First-principles data

Cd2 Mg1 S2 Se1 (space group Imm2, orthorhombic) was studied in DFT (r2SCAN), where its Debye characteristic temperature from elastic data equals 230.4 K.
Sb2 Si1 Zn1 (space group Pna21, orthorhombic) was studied in AM05 (remark: doubtful: it includes the strain energy of another functional's geometry), where its formation enthalpy equals 0.06 eV atom⁻¹.
Within optB88-vdW, ZnIn2SiN4 (space group I-42m) is found to have a calculated minimum direct band gap of 1.195 eV.
Ag1 Al1 Ge1 S4 (space group I-4, tetragonal) was studied in DFT (r2SCAN), where its formation enthalpy equals -0.71 eV atom⁻¹.
Be1 Mg2 S1 Te2 (space group Imm2, orthorhombic) was studied in DFT (r2SCAN) (remark: without LO-TO splitting), where its highest optical phonon frequency at Γ equals 461 cm⁻¹.
Al2CO (space group R-3m) (+1% biaxial strain in the (11-20) plane) was studied in hybrid DFT (HSE06), where its atomic volume equals 10.0 A^3/atom.
Be1 Se1 Te3 Zn3 (space group Pmm2, orthorhombic) was studied in B1WC, where its calculated minimum direct band gap equals 2.248 eV.
Within DFT (r2SCAN), SnSi (space group Cm) is found to have an atomic volume of 27.0 A^3/atom.